Formula  Space group  Case  Method  Remark  Result
rhombohedral LaH2Br  R-3m  at 6 GPa  LDA  -  volume 15.7 Å³ per atom
HfTaN  Cmmm  -  PBEsol  -  formation energy per atom -1.13 eV/atom
K2GeClBr3  Immm  on the lattice of Rb2GeClBr3  PBEsol  -  frequency of the lowest Γ-point optical mode (negative values denote imaginary frequencies) -49.59 cm⁻¹
Cu2GaAl2  P-3m1  -  HSE06  -  formation energy per atom -0.13 eV/atom
MgAg4P2  P42/mnm  -  PBEsol  without LO-TO splitting  highest-frequency Γ mode without LO–TO splitting 358 cm⁻¹
AgLiCdO2  P3m1  on the lattice of NaLiCdO2  r2SCAN+D4  -  electronic DOS in a window of about ±0.2 eV centered on the Fermi energy 0.408 states/eV per atom
hexagonal Ni3InSn2  P6/mmm  under biaxial strain of -3% in the (0001) plane  vdW-DF-cx  -  calculated band gap 0.00 eV
trigonal AgLi2LaP2  P-3m1  -  HSE06  -  lattice constant a 4.270 Å; unit cell dimension c 6.878 Å; mass density 4.933 g/cm³; mean nearest-neighbor separation 2.656 Å; shortest P nearest-neighbour distance 2.565 Å; maximum distance from P to its first-shell neighbors 3.030 Å